At the PET-OMAD-S (machine-learned potential) level, SiGe5P8 (space group Pm) (remark: doubtful: the cell and its end members may not have kept one structure) shows an excess enthalpy over a mechanical mixture of P63/m Si3P4 and P63/m Ge3P4 of 2.923 meV per atom.